First-principles data

1. (10-10) Rb2Na surface (space group P63/mmc): r²SCAN+rVV10 work function 2.20 eV
2. (021) thallium nickelate surface (space group Pnma): r²SCAN work function 5.98 eV
3. Nb3W2Si3C (space group C2/m), (111) surface: r²SCAN+rVV10 work function 4.15 eV
4. (001) Mo3Pd2 surface (space group I4/mmm): r²SCAN work function 4.74 eV
5. (01-11) Pt3Ga2Si4 surface (space group P-3m1): r²SCAN work function 4.86 eV
6. (31-1) In3Te2Se2 surface (space group C2/m): r²SCAN+rVV10 work function 4.70 eV
7. (112) Na2Pd9Hg surface (space group P4/mmm): r²SCAN work function 4.05 eV
8. (10-10) MoTe surface (space group P63/m): r²SCAN work function 5.11 eV
9. (010) Zn2PtO4 surface (space group Cm): r²SCAN+rVV10 work function 6.18 eV
10. HfTa2C2 (space group P-3m1), (01-13) surface: r²SCAN work function 3.85 eV
11. Ac3Co2Ni4B6C3 (space group I4/mmm), (116) surface, no spin: GGA-PBEsol work function 3.34 eV
12. (0001) CsLaAu2Bi2 surface (space group P63/mmc): r²SCAN work function 1.11 eV
13. (001) LiV4Zn3 surface (space group C2/m): r²SCAN work function 4.18 eV
14. (100) Cs3Ge13Si4 surface (space group Fd-3m): r²SCAN work function 3.26 eV
15. (10-10) YZrRe3Os surface (space group P63mc): r²SCAN work function 3.36 eV
16. (110) Ti3Mo2Tc2 surface (space group I4/mmm): r²SCAN work function 4.55 eV
17. (12-30) ReOs3Ir3 surface (space group P63/m): r²SCAN work function 5.22 eV
18. (10-13) K2Br surface (space group P63/mmc): r²SCAN+rVV10 work function 2.21 eV
19. CeOs2 (space group Fd-3m), (111) surface: r²SCAN work function 2.74 eV
20. TiV2N3 (space group C2/m), (10-1) surface: r²SCAN work function 3.11 eV
21. (110) TiNbAl surface (space group I4mm): GGA-PBEsol work function 4.68 eV
22. (100) GaZr4P2Te4 surface (space group Pmma): r²SCAN work function 4.21 eV
23. (010) C49 titanium disilicide surface: GGA-PBEsol work function 4.24 eV [lab value: TiSi2 (Fddd): work function 4 eV]
24. (0001) strontium subnitride surface (space group R-3m): r²SCAN work function 3.32 eV